[PBE0-D3(BJ)//ωB97X-D3(BJ)] gas-phase dissociative electron attachment e⁻ + SiH2(OSiMe3) → SiH(OSiMe3)⁻ + H (remark: not checked against measurements): thermodynamic threshold energy at 0 K = 1.86 eV
[r²SCAN-D4//ωB97X-D3(BJ)] electron ionization of gaseous GaH3(C2H4) with neutral loss of GaH3 to leave C2H4⁺ and 2 free electrons (remark: not checked against measurements): thermodynamic threshold energy at 0 K = 10.59 eV